DFT results

When monoclinic AgAsO<sub>2</sub> in P2<sub>1</sub>, no. 4 is calculated with AFQMC on cohesion (with the RPA's size correction), the cohesive energy by AFQMC is 3.745 eV per atom and the share of the cohesive energy that comes from correlation is 56 %. When AgCuHgSiS4 in I-4 is calculated with AFQMC on cohesion (with the RPA's size correction), the cohesive energy by AFQMC is 3.45 eV per atom and the share of the cohesive energy that comes from correlation is 48 %.